| crystal | symmetry | case | method | remark | result |
|---|---|---|---|---|---|
| amorphous In-Ga-Zn oxide (In:Ga:Zn = 3:2:1) | - | Ga atom (bonded to 4 O; 3.49 Å from the defect) at an O vacancy (charge 0; the missing O was bonded to 1 In, 2 Ga and 1 Zn; nearest metals Ga at 1.8 Å, In at 1.8 Å, Zn at 2.5 Å, Ga at 2.5 Å and Ga at 3.5 Å) | r²SCAN | not checked against measurements; a learned potential made the glass; with the core hole its sign may differ | initial-state Ga 1s binding-energy shift (relative to its element's mean in the defect-free film) 0.33 eV; initial-state Ga 1s binding-energy shift (relative to the same atom without the defect) 0.20 eV |
| Ni3Si | Pm-3m | W migration by the vacancy mechanism, on Ni's site, paired with a vacancy of Ni, rich limits set by the pure elements or spontaneous vacancies, ignoring other compounds | r²SCAN | this method missed its lab check; an upper bound; diffusion in real samples may be far faster | activation energy of diffusion with equilibrium vacancies (Ni-rich) 2.33 eV; activation energy of diffusion with equilibrium vacancies (Si-rich) 1.75 eV |
| Ru(0001) slab with an ordered (2×2) overlayer of O adatoms in threefold hcp positions (¼ monolayer) | - | C atom (in C2H5; bonded to 3 H and C) of reacted ZnEt2 (split into C2H5Zn (on Ru) and C2H5 (on Ru)), at a coverage of 0.57/nm² | PBEsol ΔSCF on r2SCAN+rVV10 geometries | its lab check passed, but had no case like this; other products may be lower | core-level C 1s binding energy (from the Fermi level, calibrated to one measured line) 284.35 eV |
| elementary step HCOOH* → CHOH* + O* on F-covered Rh(111) with 9.9 preadsorbed F atoms per nm² | - | surface cell area 1.01 nm² | rev-vdW-DF2 | this method missed its lab check on clean surfaces' barriers; the barrier may be too high, as the path starts above the reactants' lowest state; only an estimate, as no saddle converged | activation barrier from the adsorbed reactant 2.65 eV; reverse activation barrier from the separately adsorbed products 1.73 eV; energy of the transition state relative to the gas-phase reactant 1.21 eV |
| a 6-atom Fe cluster on monolayer MoTe2 | - | lowest form found, unreacted with the surface | PBEsol | the same calculation in r2SCAN+rVV10 missed its lab check; a larger cell may hold a lower, longer shape | energy per atom relative to the bulk metal 2.04 eV; binding energy per atom against free atoms (positive if bound) 3.62 eV |
| α-quartz SiO2 | - | C–S complex (C_Si–S_O), charge -1, spin 1/2, about C1 symmetry, nucleus: O with 1 C at 1.36 Å and 1 Si at 1.63 Å, 1.36 Å from the atom with the most spin | PBEsol on HSE06 geometries | a lower, rearranged state exists | isotropic ¹⁷O hyperfine coupling a -8.19 MHz; axial ¹⁷O hyperfine coupling b (A∥ = a + 2b) -17.3 MHz; quadrupole coupling eQVzz/h of ¹⁷O -8.68 MHz; net spin on the atom (in its Voronoi cell) 0.097 electrons |
| ScCp2Cl adsorbed on Al/Sc-terminated Al3Sc(111) precovered with 6.9 Cl per nm² | - | 2.03 nm² cell | rev-vdW-DF2 | this method missed its lab check on clean surfaces; an adsorbed state may be short-lived | adsorption energy (negative if bound) -1.13 eV; change in adsorption energy from the clean surface (positive if weaker) 0.27 eV |
| lone Mg adatom at a square-microfaceted A step on Ti(0001) | - | - | r2SCAN+rVV10 | - | energy at the step's foot relative to the terrace -0.218 eV |
| bare 4H-SiC(11-20) | - | recoil ejection of Si from the surface, single trajectory, Si bonded to 3 C atoms of the slab and 0.23 Å lower than the highest atom, given 14.0 eV of kinetic energy along the outward normal, 1.07 nm² supercell, T = 0 K | r2SCAN molecular dynamics | - | magnetic moment within the Si's atomic spheres (at 54.75 fs) 0.44 μB; magnetic moment within the Si's atomic spheres (at 69.74 fs) 0.50 μB; magnetic moment within the Si's atomic spheres (at 90.53 fs) 0.54 μB |
| AlN | - | Li–Ti complex (Li_Al–Ti_Al), charge -2, spin 1/2, about Cs symmetry, nucleus: Al with 4 N at 1.83 to 1.90 Å, 2.95 Å from the atom with the most spin, mean of 2 alike | r2SCAN on HSE06 geometries | - | quadrupole coupling eQVzz/h of ²⁷Al -5.91 MHz; net spin on the atom (in its Voronoi cell) 0.006 electrons |
| 6-layer MoS2 with the layer registry AbA/BcB/AbA/CaC/AbA/BcB | - | site order: bottom to top, uppercase = anion | HSE06 on r2SCAN+rVV10 geometries | not checked against measurements | share of the conduction band minimum on layer 5 from the bottom 0.00 %; share of the conduction band minimum on layer 6 from the bottom 0.00 % |
| substrate-free Hf0.5Zr0.5O2 film with a thickness of 8 cation layers, cut parallel to the (101) plane of the polar Pca21 crystal | - | polar axis along c, alternating Hf and Zr planes, 1 HF adsorbed per 37 Å² surface cell on each side | r2SCAN+rVV10 | not checked against measurements; it may have no barrier to the lower form; only metastable | change from the bulk in the spacing between cation layers 1 and 2 (counted from the polarization's positive face) -16.9 %; change from the bulk in the spacing between cation layers 2 and 3 (counted from the polarization's positive face) 6.8 %; change from the bulk in the spacing between cation layers 3 and 4 (counted from the polarization's positive face) -1.7 %; change from the bulk in the spacing between cation layers 4 and 5 (counted from the polarization's positive face) 2.3 %; change from the bulk in the spacing between cation layers 5 and 6 (counted from the polarization's positive face) 0.8 %; change from the bulk in the spacing between cation layers 6 and 7 (counted from the polarization's positive face) 4.7 % |
| beta-Ga2O3 | C2/m | Al on Ga's site next to Hf on Ga's site, charge +1, on the Ga site with 6 O at 1.94 to 2.07 Å, atom: O with 1 Ga at 1.86 Å, 1 Al at 1.92 Å and 1 Hf at 2.02 Å, 1.9 Å from the defect | r²SCAN | - | Bader charge of O (ground state) -1.39 e; change in the Bader charge of O (from the perfect crystal) -0.09 e |
| hydroxylated anatase TiO2(001) at a terminal OH coverage of 4.7 nm⁻² | - | C atom (in C12H21O2Ti; bonded to 3 H and O; one of 2 alike) of the adsorbed product of the step O-H* + Ti(C5Me5)(OMe)3 → O-Ti(C5Me5)(OMe)2* + MeOH, at a coverage of 0.78/nm² | PBEsol ΔSCF on r2SCAN+rVV10 geometries | not checked against measurements; the real surface's full reconstruction is left out; the product may have lower forms | core-level C 1s binding-energy shift (relative to C bonded to 3 H and O in gaseous Ti(C5Me5)(OMe)3) -0.04 eV |
| clean Cu(111) surface after addition of 6.1 N/nm² | - | recoil ejection of CuN from the surface, kick along the outward normal to the group CuN as a whole with ligands that it shared with its neighbours, which has 5 Cu-Cu, 1 Cu-N and 3 N-Cu bonds to the surface and whose Cu is outermost, 0.66 nm² cell at 0 K | r²SCAN | - | mean length of its Cu-Cu bonds to the surface (before the kick) 2.57 Å; length of its Cu-N bond to the surface (before the kick) 1.86 Å; mean length of its N-Cu bonds to the surface (before the kick) 1.87 Å; Cu-N bond length within the group (before the kick) 1.85 Å; total Bader charge of the group (before the kick) -0.53 e; Bader charge of the kicked Cu (before the kick) 0.55 e |
| In-Zn-O in the amorphous phase (In:Zn at. ratio 2:1) | - | O atom (bonded to 2 In and 2 Zn; 2.95 Å from the defect) at interstitial H (charge -1; as H on metal; nearest metals Zn at 1.6 Å, Zn at 2.4 Å, In at 2.7 Å, In at 3.3 Å and In at 3.4 Å) | LAK on r2SCAN geometries | such values missed their lab check; a learned potential made the glass; usually not the lowest form at this charge | quadrupole coupling C_Q of ¹⁷O -2.09 MHz |
| wurtzite Ga0.67Sc0.33N(0001) film sandwiched between Ru-terminated RuAl(001) electrodes under short-circuit conditions | - | 8 cation planes thick, ordered alloy with zigzag chains of the rarer cation, CsCl-type RuAl strained to fit the film, single domain, planes counted from the interface that the polarization points away from | r2SCAN+rVV10 | not checked against measurements; an interface reacted | density of states at the Fermi level in cation plane 7 0.031 per eV per cation; density of states at the Fermi level in cation plane 8 0.066 per eV per cation |
| Bi3SbTe6 | R-3m | interstitial Ta, an ordered alloy | DD-RSH-CAM | a lower state may be missing; a further charge may be stable; this method missed its lab check | lowest stable charge 0.00 e |
| cubic rocksalt (B1) AlN with indium and lutetium substituting 8.33% and 8.33% of the cations, respectively | - | no applied stress, one SQS realization with cell contents Al40In4Lu4N48 | HSE06 on r2SCAN+rVV10 geometries | this method missed its lab check | theoretical band gap (counting any defect levels) 4.47 eV |
| osmium-doped 2H-MoTe2 (P63/mmc) at a doping level of 5.4×10²⁰ atoms/cm³ (4.17% Mo-site substitution) | - | bulk layered host, neutral dopants in periodic supercell geometry, lattice held at undoped r2SCAN+rVV10 values, site sym. mm2, w/o SOC | TASK on r2SCAN+rVV10 geometries | not checked against measurements | shift on doping of the fourth-lowest level into which the conduction band edge splits 0.127 eV; spectral weight of the fourth-lowest level into which the conduction band edge splits 24 % |
| MgZnSe2 | #115 | As at an interstitial site (As_i), ordered alloy | G0W0 from r2SCAN + r2SCAN+rVV10 relaxation energies | a lower state may be missing; the guest may have taken a host atom's site; an unsure finite-size correction; a charge may not be stable; the host's gap may be too narrow; not converged with the cell's size; not checked against measurements | transition level above valence band (+3/+2) 0.79 eV |
| Ge | #227 | N substituting for Ge at an intrinsic stacking fault (ISF) on (111), net charge +1 e | HSE06 on r2SCAN geometries (VASP) | not checked against measurements | segregation energy (on the site nearest the fault plane, negative if bound) -0.026 eV; segregation energy (on the site near the fault that is lowest in r2SCAN, but not in this method, negative if bound) -0.019 eV |
| SiHF* → SiH* + F* on the Ni/Si-terminated NiSi(010) surface (lattice parameters b < a < c) | - | - | harmonic transition-state theory on r2SCAN+rVV10//rev-vdW-DF2 | the same calculation in rev-vdW-DF2 missed its lab check on barriers; the barrier may be far too high, as the top wasn't joined to the reactant; no saddle, as the path falls straight to the products | log10 of the forward rate constant in s⁻¹ (200 °C) 7.2; log10 of the forward rate constant in s⁻¹ (300 °C) 8.2; log10 of the forward rate constant in s⁻¹ (400 °C) 8.8; log10 of the backward rate constant in s⁻¹ (300 °C, per site at unit coverages) 6.5 |
| amorphous InGaZnO4 bearing 6.9 OH groups per square nanometer | - | N atom (in C8H23N2Si; bonded to H, 2 C and Si; donating an H bond to O) of reacted SiH2(NEt2)2 (turned into C8H23N2Si (with H from the slab, on Ga and O)), at a coverage of 0.43/nm² | r2SCAN on r2SCAN+rVV10 geometries | one small patch, and a learned potential made the glass; the surface is metastable, as it has a lower form; other products may be lower | Bader charge of N (ground state) -1.31 e; Bader charge of N (with the core hole, counting its charge) -1.28 e; adsorbate's gain of Bader electrons with the core hole (which overstates the charge transfer) 0.15 |